r²SCAN ΔSCF on r²SCAN+rVV10 geometries predicts that an O atom (in C2H6GaO3; bonded to 2 O) of the adsorbed product of the step O-GaMe2* + O3 → O-GaMe(CH2-OOOH)* (earlier: GaMe3 binds at O-H and loses Me as CH4) on silanol-terminated SiO2 (α-cristobalite, (101) face) with 4.9 single ≡Si–OH sites per nm² (adsorbed at an areal density of 0.61/nm²) (remark: not checked against measurements; the product may have lower forms) has an initial-state part of the O 1s shift (relative to O bonded to 2 O in gaseous O3) of -4.67 eV.
r²SCAN ΔSCF on r²SCAN+rVV10 geometries predicts that an O atom (bonded to H and C) of intact adsorbed acetic acid on bare (100) face of MgO (adsorbed at an areal density of 0.71/nm²) (remark: at best metastable, as a reacted form is lower) has an initial-state part of BE(O 1s) − BE(substrate O 1s) of 4.80 eV.
PBEsol ΔSCF on HSE06 geometries predicts that an O atom (bonded to 3 Si at 1.81 to 1.85 Å; 4.5 Å from the defect's centre; 0.5 Å into the amorphous SiO2 from the interface) at an O vacancy (charge +1; spin moment 1 μB; 0.6 Å into the amorphous SiO2 from the interface) in a stack of 4H-SiC(11-20)/SiO2 interface structure (remark: atoms' shifts narrowly missed their lab check; one small model of the interface) has an initial-state contribution to the O 1s core-level shift relative to the mean line position inside defect-free amorphous SiO2 of 2.81 eV and a total minus initial-state O 1s BE shift, both measured from the mean line inside the amorphous SiO2 with the defect absent of -1.35 eV.
r²SCAN ΔSCF on r²SCAN+rVV10 geometries gives a surface O atom (bonded to 3 Al, and to Cl of the adsorbate; 0.1 Å below the adsorbate-free surface's top heavy atom) beside reacted Cl2 (split into Cl (on O) and Cl (on Al)) on bare (0001) surface of α-Al2O3 (adsorbed at an areal density of 0.73/nm²) (remark: its lab check passed, but had no case like this; other products may be lower) an initial-state part of BE(O 1s) − BE(substrate O 1s) of 3.00 eV.